Computed values

| Formula | Space group | System | Theory | Remark | Result | expt. |
|---|---|---|---|---|---|---|
| HgZn2Sn | F-43m, No. 216 | pressurized to 3 GPa | PBE+D3(BJ) | doubtful | electronic DOS in a window of about ±0.2 eV centered on the Fermi energy 0.356 states/eV per atom | - |
| tungsten mononitride | P6_3mc, No. 186 | - | r2SCAN+rVV10 | - | electronic DOS in a window of about ±0.2 eV centered on the Fermi energy 0.660 states/eV per atom; mean magnitude of the group velocity on the Fermi surface 3.715 10⁵ m/s | - |
| NbCoCu | Imma, No. 74 | - | r²SCAN | - | electronic DOS in a window of about ±0.2 eV centered on the Fermi energy 0.929 states/eV per atom; spin polarisation near the Fermi level 0.68 %; maximum site-projected spin moment 1.694 μ_B | - |
| WVS2Te2 | P3m1 | - | PBE+D3(BJ) | - | electronic DOS in a window of about ±0.2 eV centered on the Fermi energy 0.284 states/eV per atom; spin polarisation near the Fermi level -56.18 %; maximum site-projected spin moment 0.696 μ_B | - |
| PbTaO3 | Pm-3m, No. 221 | pressurized to 20 GPa | GGA-PBE | - | electronic DOS in a window of about ±0.2 eV centered on the Fermi energy 0.402 states/eV per atom | - |
| ZrVC2 | R-3m, No. 166 | -3.6% [11-20] uniaxial strain | LDA | - | electronic DOS in a window of about ±0.2 eV centered on the Fermi energy 0.409 states/eV per atom; mean magnitude of the group velocity on the Fermi surface 4.239 10⁵ m/s; energy relative to the unstrained structure 20.33 meV per atom; tension-positive uniaxial stress -17.40 GPa | - |
| Nb3Mo3Al2 | Pmm2, No. 25 | - | WC | - | electronic DOS in a window of about ±0.2 eV centered on the Fermi energy 0.923 states/eV per atom | - |
| SrFeCO2 | P4/mmm, No. 123 | -0.75% [001] uniaxial strain | GGA-PBE | - | electronic DOS in a window of about ±0.2 eV centered on the Fermi energy 0.327 states/eV per atom; spin polarisation near the Fermi level 2.94 %; maximum site-projected spin moment 1.984 μ_B; energy relative to the unstrained structure 0.702 meV per atom; tension-positive uniaxial stress -2.453 GPa | - |
| Sr2RuSnO6 | I4/m, No. 87 | biaxial ε_∥ = -0.5%, (100) plane | BLYP | not the ground state | electronic DOS in a window of about ±0.2 eV centered on the Fermi energy 0.422 states/eV per atom; spin polarisation near the Fermi level -99.67 %; maximum site-projected spin moment 1.353 μ_B | - |
| ScB3N4 | P-6m2, No. 187 | - | LDA | - | electronic DOS in a window of about ±0.2 eV centered on the Fermi energy 0.147 states/eV per atom | - |
| NbTaSi | Ima2, No. 46 | - | WC | - | electronic DOS in a window of about ±0.2 eV centered on the Fermi energy 0.627 states/eV per atom | - |
| vanadium mononitride | P6_3mc, No. 186 | - | r²SCAN | - | electronic DOS in a window of about ±0.2 eV centered on the Fermi energy 0.463 states/eV per atom; mean magnitude of the group velocity on the Fermi surface 2.473 10⁵ m/s; G_VRH 67.01 GPa; modulus of elasticity (Hill average) 184.3 GPa; elastic stiffness c11 307.5 GPa; elastic stiffness c12 166.5 GPa | VN (Fm-3m): shear modulus 159 GPa (isotropic average); VN (cubic, Fm-3m): Young's modulus 380 GPa (298 K) |